With DFT-r2SCAN, we obtain for SnSi<sub>2</sub>O<sub>6</sub> [C2/c, monoclinic] a u<sub>rms</sub>(Sn) along a at 298 K of 0.059 Å, an rms displacement of Sn along the b axis at 298 K of 0.061 Å, a square root of the c-axis mean-square displacement (MSD) of Sn at 298 K of 0.062 Å, a u<sub>rms</sub>(Si) along a at 298 K of 0.063 Å, an rms displacement of Si along the b axis at 298 K of 0.070 Å and a square root of the c-axis mean-square displacement (MSD) of Si at 298 K of 0.061 Å.

With r2SCAN+rVV10, we obtain for Cs<sub>2</sub>Sn(NH<sub>2</sub>)<sub>6</sub> [P-3, trigonal] a square root of the c-axis mean-square displacement (MSD) of H at 298 K of 0.195 Å and an rms displacement of H perpendicular to c at 298 K of 0.212 Å.

Calculations on LaPd<sub>2</sub>Ga<sub>2</sub> [P4/nmm, tetragonal] with DFT-r2SCAN yield a square root of the c-axis mean-square displacement (MSD) of La at 298 K of 0.108 Å, an rms displacement of La perpendicular to c at 298 K of 0.116 Å, a square root of the c-axis mean-square displacement (MSD) of Pd at 298 K of 0.121 Å, an rms displacement of Pd perpendicular to c at 298 K of 0.127 Å, a square root of the c-axis mean-square displacement (MSD) of Ga at 298 K of 0.119 Å and an rms displacement of Ga perpendicular to c at 298 K of 0.125 Å.

With DFT-r2SCAN, we obtain for sodium zinc orthophosphate [P2<sub>1</sub>/c, monoclinic] a u<sub>rms</sub>(P) along a at 298 K of 0.092 Å, an rms displacement of P along the b axis at 298 K of 0.092 Å, a square root of the c-axis mean-square displacement (MSD) of P at 298 K of 0.086 Å, a u<sub>rms</sub>(O) along a at 298 K of 0.132 Å, an rms displacement of O along the b axis at 298 K of 0.129 Å and a square root of the c-axis mean-square displacement (MSD) of O at 298 K of 0.117 Å.

Calculations on LiSrCoF<sub>6</sub> [P2<sub>1</sub>/c, monoclinic] with r2SCAN+U yield a u<sub>rms</sub>(Co) along a at 298 K of 0.085 Å, an rms displacement of Co along the b axis at 298 K of 0.091 Å, a square root of the c-axis mean-square displacement (MSD) of Co at 298 K of 0.094 Å, a u<sub>rms</sub>(F) along a at 298 K of 0.122 Å, an rms displacement of F along the b axis at 298 K of 0.122 Å and a square root of the c-axis mean-square displacement (MSD) of F at 298 K of 0.133 Å.

With DFT-r2SCAN, we obtain for SrCaSn<sub>2</sub>O<sub>6</sub> [Pmn2<sub>1</sub>, orthorhombic] a u<sub>rms</sub>(Sn) along a at 298 K of 0.053 Å, an rms displacement of Sn along the b axis at 298 K of 0.053 Å, a square root of the c-axis mean-square displacement (MSD) of Sn at 298 K of 0.054 Å, a u<sub>rms</sub>(O) along a at 298 K of 0.085 Å, an rms displacement of O along the b axis at 298 K of 0.084 Å and a square root of the c-axis mean-square displacement (MSD) of O at 298 K of 0.082 Å.

With r2SCAN+U, we obtain for iron(III) oxyfluoride [Pmn2<sub>1</sub>, orthorhombic] a u<sub>rms</sub>(Fe) along a at 298 K of 0.064 Å, an rms displacement of Fe along the b axis at 298 K of 0.072 Å, a square root of the c-axis mean-square displacement (MSD) of Fe at 298 K of 0.070 Å, a u<sub>rms</sub>(O) along a at 298 K of 0.071 Å, an rms displacement of O along the b axis at 298 K of 0.090 Å and a square root of the c-axis mean-square displacement (MSD) of O at 298 K of 0.078 Å.

Calculations on LiMnO4·3H2O [P63mc] with r2SCAN+rVV10 yield a square root of the c-axis mean-square displacement (MSD) of Li at 298 K of 0.132 Å, an rms displacement of Li perpendicular to c at 298 K of 0.143 Å, a square root of the c-axis mean-square displacement (MSD) of Mn at 298 K of 0.134 Å, an rms displacement of Mn perpendicular to c at 298 K of 0.099 Å, a square root of the c-axis mean-square displacement (MSD) of O at 298 K of 0.160 Å and an rms displacement of O perpendicular to c at 298 K of 0.132 Å.